Calculations on e + SnCl2I2 → I + SnCl2I+ + 2e (dissociative ionization, gas phase) with PBE0-D3(BJ)//ωB97X-D3(BJ) (remark: not checked against measurements) yield a thermodynamic threshold (T = 0 K) of 10.65 eV.
With r2SCAN-D4//ωB97X-D3(BJ), we obtain for the I-loss channel forming Ru(CO)4⁻ in DEA to gaseous RuI(CO)4 (remark: not checked against measurements) a thermodynamic threshold (T = 0 K) of -0.14 eV.
With r2SCAN-D4//ωB97X-D3(BJ), we obtain for the gas-phase ion-pair formation e⁻ + TiCp2Cl2 → TiCpCl2⁺ + Cp⁻ + e⁻ (remark: not checked against measurements) a thermodynamic threshold (T = 0 K) of 8.19 eV.
Calculations on the gas-phase ion-pair formation e⁻ + AlMe(NCO) → AlMe⁺ + NCO⁻ + e⁻ with PBE0-D3(BJ)//ωB97X-D3(BJ) (remark: not checked against measurements) yield a thermodynamic threshold (T = 0 K) of 8.11 eV.
Calculations on the gas-phase electron-impact dissociative ionization WCl5(NH2) + e⁻ → NH2⁺ + WCl5 + 2e⁻ with r2SCAN-D4//ωB97X-D3(BJ) (remark: not checked against measurements) yield a thermodynamic threshold (T = 0 K) of 13.47 eV.
With r2SCAN-D4//ωB97X-D3(BJ), we obtain for the gas-phase dissociative electron attachment e⁻ + Nb(O)Me → NbMe⁻ + O (remark: not checked against measurements; a ground state's spin is unsure) a thermodynamic threshold (T = 0 K) of 7.12 eV.
With B2GP-PLYP-D3(BJ)//ωB97X-D3(BJ), we obtain for the gas-phase dissociative ionization e⁻ + Mo(NtBu)Me → MoMe + NtBu⁺ (rearranged) + 2 e⁻ (remark: not checked against measurements) a thermodynamic threshold (T = 0 K) of 10.46 eV.
Calculations on the gas-phase ion-pair formation e⁻ + HfCl(NMe2) → Hf(NMe2)⁺ + Cl⁻ + e⁻ with ωB97M-V//ωB97X-D3(BJ) (remark: not checked against measurements; the spin-orbit correction may lower a closed shell slightly too much) yield a thermodynamic threshold (T = 0 K) of 7.55 eV.
Calculations on the gas-phase dissociative ionization e⁻ + WCp(CO)2 → W(CO)2⁺ + Cp + 2 e⁻ with PBE0-D3(BJ)//ωB97X-D3(BJ) (remark: not checked against measurements; a ground state's spin is unsure) yield a thermodynamic threshold (T = 0 K) of 12.20 eV.
With B2GP-PLYP-D3(BJ)//ωB97X-D3(BJ), we obtain for the gas-phase dissociative ionization e⁻ + GeMe2(OMe) → GeMe2⁺ + OCH3 + 2 e⁻ (remark: not checked against measurements) a thermodynamic threshold (T = 0 K) of 10.54 eV.
With r2SCAN-D4//ωB97X-D3(BJ), we obtain for the gas-phase ion-pair formation e⁻ + MoCl4(OEt) → MoCl3(OEt)⁺ + Cl⁻ + e⁻ (remark: not checked against measurements) a thermodynamic threshold (T = 0 K) of 6.78 eV.
With ωB97M-V//ωB97X-D3(BJ), we obtain for e + PF2Br → Br + PF2+ + 2e (dissociative ionization, gas phase) (remark: not checked against measurements) a thermodynamic threshold (T = 0 K) of 11.68 eV.